Calculated properties

crystal	case	method	remark	QTAIM charge of the kicked Ge atom prior to the kick [e]	mean Bader charge on the bonded Ge neighbors before the kick [e]
(100) germanium substrate, originally bare with buckled dimers in a p(2×2) pattern, that has taken up 6.3 × 10¹⁴ HCl/cm²	recoil ejection of GeHCl2 from the surface, kick along the outward normal to the group GeHCl2 as a whole, which has 1 Ge-Ge bond to the surface and whose Ge lies 1.80 Å below the highest atom, 1.28 nm² cell at 0 K	r2SCAN	Bader's method divides the host's own bonds unreliably	1.20	0.46